Calculated properties

* an adlayer of CN on Cu(111), 0.9 nm² cell: rev-vdW-DF2 (remark: a forced packing, past saturation) WF at 14.4 per nm² 9.51 eV, average QTAIM (Bader) charge per adsorbate at 14.4 nm⁻² -0.38 e
* (100) facet of δ-Ni2Si (b < a < c setting), Ni-terminated, with adsorbed OH, surface cell area 1.05 nm²: rev-vdW-DF2 (remark: the surface itself rearranges; at best metastable in rev-vdW-DF2) WF at 12.4 per nm² 4.80 eV, average QTAIM (Bader) charge per adsorbate at 12.4 nm⁻² -0.67 e